| Formula | Case | Method | Quadrupole coupling eQVzz/h of ¹¹B [MHz] | Net spin on the atom (in its Voronoi cell) [electrons] |
|---|---|---|---|---|
| h-BN | complex of substitutional carbon on the nitrogen site and substitutional oxygen on the nitrogen site, at the measured lattice, charge +1, spin 1/2, about Cs symmetry, nucleus: B with 2 N at 1.43 to 1.44 Å and 1 C at 1.51 Å, 1.51 Å from the atom with the most spin | r²SCAN on HSE06 geometries | 4.16 | 0.020 |